With DFT (PBEsol), we obtain for a nanosheet of InSbTe2Se (remark: doubtful) an electron affinity of 4.35 eV.
With HSE06@PBE, we obtain for anatase HfO2(100) surface (4.0 Å film) an electron affinity of 2.38 eV. Experiment gives HfO2 (phase not stated) an electron affinity of 2.5 eV.
Calculations on a sheet of Sn3GeO4 with hybrid DFT (HSE06) (remark: doubtful) yield an electron affinity of 2.76 eV.
Calculations on SnHfO4(110) surface [I41md, no. 109] (9.6 Å film) with LAK yield an electron affinity of 5.16 eV.